* MnAl (space group Pm$\bar{3}$m), parallel spin configuration: DFT-PBEsol net magnetic moment μ 0.94 μB per atom
* Hf$_{4}$Fe$_{3}$Rh (space group Pmmm): mBEEF net magnetic moment μ 0.16 μB per atom
* Ni$_{7}$Pt$_{2}$ (space group P$\bar{6}$2m): hybrid DFT (HSE06) (remark: doubtful: the cell isn't fully relaxed) net magnetic moment μ 0.79 μB per atom
* Cu$_{4}$CoSn$_{2}$S$_{7}$ (space group C2): DFT-PBEsol (remark: not the ground state) net magnetic moment μ 0.21 μB per atom
* Nb2WCo5Ni4 (space group Pmm2): v2-sregTM net magnetic moment μ 0.06 μB per atom
* Fe$_{3}$Co$_{2}$Pt$_{6}$Ni (space group Amm2), at 1.5 GPa: DFT (r2SCAN) net magnetic moment μ 1.39 μB per atom
* V$_{3}$PO$_{7}$ (space group R3m), 120° spin structure: hybrid DFT (HSE06) net magnetic moment μ 0.00 μB per atom
* VMo2TaSe8 (space group P3m1), +1.5% uniaxial strain along [11-20], other dimensions held: rev-vdW-DF2 net magnetic moment μ 0.07 μB per atom